amorphous indium gallium zinc oxide with an atomic ratio of In:Ga:Zn = 3:1:1, In atom (bonded to 6 O; 3.94 Å from the defect) at interstitial H (charge -1; as a hydroxyl; nearest metals Ga at 2.4 Å, Ga at 2.4 Å, In at 3.0 Å, In at 3.0 Å and Zn at 3.3 Å)
functional: HSE06 on r2SCAN geometries
remark: such values missed their lab check, which had only other elements; a learned potential made the glass; metals trap two of the electrons, and in HSE06 such forms are almost never as stable as charge +1; includes a lasting rearrangement of the glass
indium-115 quadrupolar coupling C_Q: 210 MHz

amorphous InGaO_x (In/Ga = 1/5), In atom (bonded to 6 O at 2.07 to 2.55 Å), defect-free, quenched sample 5
functional: LAK on r2SCAN geometries
remark: such values missed their lab check, which had only other elements; a learned potential made the glass
indium-115 quadrupolar coupling C_Q: -253 MHz

amorphous InZnO_x (In/Zn = 2/1), In atom (bonded to 5 O; to 6 O without the defect; 2.10 Å from the defect) at an O vacancy with one H 3.1 Å away (charge -1; as H on metal; the missing O was bonded to 3 In; the metals nearest to the vacant site are In at 1.5 Å, In at 2.1 Å, In at 2.4 Å, Zn at 2.4 Å and In at 3.6 Å)
functional: r2SCAN
remark: such values missed their lab check, which had only other elements; a learned potential made the glass; it may ionize in a larger cell; metals trap two of the electrons, and in HSE06 such forms are almost never as stable as charge +1; includes a lasting rearrangement of the glass
indium-115 quadrupolar coupling C_Q: -275 MHz
electric-field-gradient (EFG) asymmetry η: 0.80

amorphous indium gallium zinc oxide with an atomic ratio of In:Ga:Zn = 2:3:1, In atom (bonded to 5 O at 2.06 to 2.27 Å), defect-free, quenched sample 6
functional: LAK on r2SCAN geometries
remark: such values missed their lab check, which had only other elements; a learned potential made the glass
indium-115 quadrupolar coupling C_Q: -221 MHz

amorphous indium gallium zinc oxide with an atomic ratio of In:Ga:Zn = 1:3:6, In atom (bonded to 5 O; 3.35 Å from the defect) at interstitial H (charge -1; as H on metal; nearest metals Zn at 1.6 Å, Zn at 1.8 Å, Zn at 2.6 Å, Ga at 2.9 Å and Ga at 3.4 Å)
functional: r2SCAN
remark: such values missed their lab check, which had only other elements; a learned potential made the glass; usually not the lowest form at this charge; includes a lasting rearrangement of the glass
indium-115 quadrupolar coupling C_Q: 332 MHz
electric-field-gradient (EFG) asymmetry η: 0.48

amorphous indium gallium zinc oxide with an atomic ratio of In:Ga:Zn = 3:2:1, In atom (bonded to 5 O; to 4 O without the defect; 2.45 Å from the defect) at interstitial H (charge +1; as a hydroxyl; nearest metals In at 2.4 Å, In at 2.6 Å, Ga at 3.0 Å, In at 3.1 Å and In at 3.3 Å)
functional: r2SCAN
remark: such values missed their lab check, which had only other elements; a learned potential made the glass
indium-115 quadrupolar coupling C_Q: -313 MHz
electric-field-gradient (EFG) asymmetry η: 0.74

amorphous InGaO_x (In/Ga = 1/1), In atom (neighbours O at 2.06, 2.08, 2.08, 2.17 and 2.18 Å; nearest metal In at 3.27 Å; 2.61 Å from the defect) at interstitial H (charge +1; as a hydroxyl; nearest metals In at 2.5 Å, In at 2.6 Å, In at 2.7 Å, Ga at 2.8 Å and Ga at 2.8 Å)
functional: r2SCAN
remark: such values missed their lab check, which had only other elements; a learned potential made the glass; includes a lasting rearrangement of the glass
indium-115 quadrupolar coupling C_Q: 178 MHz
electric-field-gradient (EFG) asymmetry η: 0.46

amorphous InZnO_x (In/Zn = 5/1), In atom (bonded to 5 O; 3.72 Å from the defect) at interstitial H (charge -1; as a hydroxyl; nearest metals Zn at 2.2 Å, In at 2.3 Å, In at 2.6 Å, In at 2.8 Å and In at 3.4 Å)
functional: HSE06 on r2SCAN geometries
remark: such values missed their lab check, which had only other elements; a learned potential made the glass; it may ionize in a larger cell; metals trap two of the electrons, and in HSE06 such forms are almost never as stable as charge +1
indium-115 quadrupolar coupling C_Q: 277 MHz

amorphous indium gallium zinc oxide with an atomic ratio of In:Ga:Zn = 2:1:3, In atom (bonded to 5 O at 2.05 to 2.52 Å), defect-free, quenched sample 5
functional: r2SCAN with semicore states
remark: such values missed their lab check, which had only other elements; a learned potential made the glass; the sign means little, as η is near 1
indium-115 quadrupolar coupling C_Q: 217 MHz

amorphous indium gallium zinc oxide with an atomic ratio of In:Ga:Zn = 1:4:1, In atom (bonded to 6 O; 3.79 Å from the defect) at an O vacancy holding one H (charge +1; as H on metal; the missing O was bonded to 2 Ga; nearest metals Ga at 1.8 Å, Ga at 2.4 Å, Zn at 2.7 Å, Ga at 2.9 Å and Zn at 3.0 Å)
functional: HSE06 on r2SCAN geometries
remark: such values missed their lab check, which had only other elements; a learned potential made the glass
indium-115 quadrupolar coupling C_Q: 104 MHz

amorphous In-Zn oxide (In:Zn = 1:2), In atom (bonded to 6 O; 3.90 Å from the defect) at interstitial H (charge -1; as H on metal; nearest metals Zn at 1.6 Å, In at 1.9 Å, Zn at 2.1 Å, Zn at 2.6 Å and Zn at 3.2 Å)
functional: r2SCAN
remark: such values missed their lab check, which had only other elements; a learned potential made the glass; usually not the lowest form at this charge
indium-115 quadrupolar coupling C_Q: 168 MHz
electric-field-gradient (EFG) asymmetry η: 0.05

amorphous indium gallium zinc oxide with an atomic ratio of In:Ga:Zn = 10:1:1, In atom (bonded to 5 O; 3.77 Å from the defect) at an O vacancy holding one H (charge -1; as H on metal; the missing O was bonded to 3 In; nearest metals In at 1.8 Å, In at 2.2 Å, In at 2.2 Å, In at 2.9 Å and In at 3.6 Å)
functional: HSE06 on r2SCAN geometries
remark: such values missed their lab check, which had only other elements; a learned potential made the glass; it may ionize in a larger cell; metals trap two of the electrons, and in HSE06 such forms are almost never as stable as charge +1
indium-115 quadrupolar coupling C_Q: -146 MHz

amorphous InGaO_x (In/Ga = 2/1), In atom (bonded to 6 O at 2.08 to 2.52 Å), defect-free, quenched sample 4
functional: LAK on r2SCAN geometries
remark: such values missed their lab check, which had only other elements; a learned potential made the glass
indium-115 quadrupolar coupling C_Q: 302 MHz

amorphous InGaO_x (In/Ga = 1/2), In atom (bonded to 5 O and 1 H; to 6 O without the defect; 2.25 Å from the defect) at an O vacancy holding one H (charge +1; as H on metal; the missing O was bonded to 2 In and 2 Ga; nearest metals Ga at 1.9 Å, In at 2.1 Å, In at 2.3 Å, Ga at 2.5 Å and Ga at 3.7 Å)
functional: HSE06 on r2SCAN geometries
remark: such values missed their lab check, which had only other elements; a learned potential made the glass; the structure isn't a minimum in HSE06
indium-115 quadrupolar coupling C_Q: -235 MHz

In2O3 (amorphous), In atom (with a share of the trapped electrons; neighbours O at 2.07, 2.07, 2.23 and 2.47 Å; nearest metal In at 2.84 Å; 1.63 Å from the defect) at an O vacancy with one H 2.1 Å away (charge -1; as H on metal; the missing O was bonded to 3 In; the metals nearest to the vacant site are In at 1.6 Å, In at 1.8 Å, In at 2.1 Å, In at 3.6 Å and In at 3.8 Å)
functional: r2SCAN
remark: such values missed their lab check, which had only other elements; a learned potential made the glass; it may ionize in a larger cell; metals trap two of the electrons, and in HSE06 such forms are almost never as stable as charge +1
indium-115 quadrupolar coupling C_Q: 253 MHz
electric-field-gradient (EFG) asymmetry η: 0.42

amorphous In-Ga-Zn oxide (In:Ga:Zn = 5:1:3), In atom (bonded to 5 O; 2.22 Å from the defect) at an O vacancy holding one H (charge +1; as H on metal; the missing O was bonded to 2 In and 2 Zn; nearest metals Zn at 1.9 Å, Zn at 2.0 Å, In at 2.2 Å, In at 2.4 Å and Ga at 3.3 Å)
functional: r2SCAN
remark: such values missed their lab check, which had only other elements; a learned potential made the glass
indium-115 quadrupolar coupling C_Q: -207 MHz
electric-field-gradient (EFG) asymmetry η: 0.68